First-principles data

| formula | symmetry | functional | cohesive energy in the random-phase approximation [eV/atom] |
|---|---|---|---|
| Ca2Rh12Sn7 | P-6 | the RPA on formation and cohesion (on r²SCAN's orbitals) | 4.95 |
| MgZr2N3 | Pnma | the RPA on formation and cohesion (on r²SCAN's orbitals) | 6.24 |
| Ti3MoC3 | Cmcm | the RPA on formation and cohesion (on r²SCAN's orbitals) | 6.62 |
| Ti3Rh5 | Pbam | the RPA on formation and cohesion (on r²SCAN's orbitals) | 6.03 |
| ScZr3O | Pm-3m | the RPA on formation and cohesion (on r²SCAN's orbitals) | 5.98 |
| ZrNb2C2 | R-3m | the RPA on formation and cohesion (on r²SCAN's orbitals) | 7.57 |
| Ta2Co3Si | P6_3/mmc | the RPA on formation and cohesion (on r²SCAN's orbitals) | 5.99 |
| Zr2TiN2 | C2/m | the RPA on formation and cohesion (on r²SCAN's orbitals) | 6.73 |
| NiAs-type titanium monoantimonide | P6_3/mmc | the RPA on formation and cohesion (on r²SCAN's orbitals) | 4.22 |
| Zr2GeN | P6_3/mmc | the RPA on formation and cohesion (on r²SCAN's orbitals) | 6.37 |
| InSn3Bi | P2_1/m | the RPA on formation and cohesion (on r²SCAN's orbitals) | 2.89 |
| FeCoGe4 | I422 | the RPA on formation and cohesion (on r²SCAN's orbitals) | 3.93 |